Within BEEF-vdW, Pb2Cd2S3Se (space group P4/mmm) (remark: doubtful: it includes the strain energy of another functional's geometry) is found to have a formation enthalpy of -0.50 eV per atom.
Sr2CaNAs (space group P4/mmm) was studied in r2SCAN, where its formation enthalpy equals -1.14 eV per atom.
Within PBEsol, CdHg2ZnTe4 (space group #160) is found to have a formation enthalpy of -0.25 eV per atom.
Within MACE-MPA-0 (machine-learned potential), VNi (space group #123) is found to have a formation enthalpy of -0.17 eV per atom.
Within SCAN+rVV10, Bi3AsTe6 (space group #160) (remark: doubtful: it includes the strain energy of another functional's geometry) is found to have a formation enthalpy of -0.09 eV per atom.
Within PBEsol, Ti3AuIn2 (space group P4/mmm) is found to have a formation enthalpy of -0.29 eV per atom.
Within r2SCAN, TiSiC2 (space group #26) is found to have a formation enthalpy of -0.28 eV per atom.
Within LDA, CaAg2GeS4 (space group I-42m) (remark: doubtful: it includes the strain energy of another functional's geometry) is found to have a formation enthalpy of -0.78 eV per atom.
Sc4Ga3Ge (space group #25) was studied in r2SCAN, where its formation enthalpy equals -0.77 eV per atom.
Fr3KBr4 (space group Cmmm) was studied in PBEsol, where its formation enthalpy equals -1.80 eV per atom.
Within PBEsol, Fe2Rh3Pt2 (space group C2/m) (remark: not the ground state) is found to have a formation enthalpy of -0.08 eV per atom.
Within r2SCAN, Ba6MgZn2In3 (space group Immm) is found to have a formation enthalpy of -0.34 eV per atom.
Within PBEsol, Zr3TaGa2C2 (space group #164) is found to have a formation enthalpy of -0.75 eV per atom.
Within HSE06, WCr2PtN (space group #123) is found to have a formation enthalpy of -0.27 eV per atom.
Within rev-vdW-DF2, WMo3Se8 (space group #187) is found to have a formation enthalpy of -0.65 eV per atom.
Cs2AsGeH (space group #11) was studied in r2SCAN+rVV10, where its formation enthalpy equals -0.42 eV per atom.